First-principles data

Cu4Sn (I4/m, tetragonal), +1.6% biaxial strain in the (001) plane, other dimensions held by r²SCAN → density of states within about 0.2 eV of the Fermi level 0.248 states/eV per atom, energy relative to the unstrained cell 5.641 meV/atom, mean in-plane stress, positive in tension 3.947 GPa
GaAl2As2Sb (Imm2, orthorhombic), +1.2% biaxial strain in the (010) plane by HSE06 → calculated band gap 1.77 eV
zeta′-Au5Sn, at 15 GPa by HSE06 → lowest optical phonon at the zone centre (negative if imaginary) 50.95 cm⁻¹
GaAlSb2 (I-42d, tetragonal) by PBEsol → elastic constant C33 80.93 GPa, elastic constant C44 38.33 GPa, highest zone-centre vibration of the computed cell 312.7 cm⁻¹, Poisson's ratio (Hill average) 0.260, Vickers hardness (empirical estimate) 4.552 GPa, longitudinal speed of sound in a polycrystal 4.361 km/s; vs lab value: Al0.5Ga0.5Sb (alloy, F-43m): Knoop hardness 335 kgf/mm² (polycrystal)